Calculated properties

rev-vdW-DF2 gives the band of the Si-O stretch of OH bonded to Hf and Si (mixed with the torsion of OH bonded to Si; 2 modes per cell) at the reacting site before the step Hf-O-H* + InMe3 → Hf-O-InMe2* + CH4 (earlier: HfCl4 binds at O-H and loses Cl as HCl, then H2O replaces the grafted group's Cl with OH, releasing HCl (three times)) on hydroxylated (101) face of α-cristobalite SiO₂ with 4.9 OH nm⁻² present as single silanols (1.6 nm² cell) (remark: not checked against measurements) an infrared intensity per cell for polarization perpendicular to the surface of 29 km/mol.